DFT results

zinc-blende AlAs (F-43m), V on Al's site, neutral, 2 unpaired electrons | HSE | distance between V and its 4 nearest As neighbours 2.48 Å | radial force constant kr between V and each of its 4 nearest As neighbours 6.8 eV/Å²